* ZrClBr₂ (space group #63): r2SCAN+D3(BJ) atomic volume 29.4 Å3/atom